First-principles data

Q: What does PW91 give for TiHfSrBaO6 in Cm (remark: doubtful: it includes the strain energy of another functional's geometry)?
A: The excess enthalpy over a mechanical mixture of Imm2 BaSrTi2O6 and Imm2 BaSrHf2O6 is 9.392 meV atom⁻¹.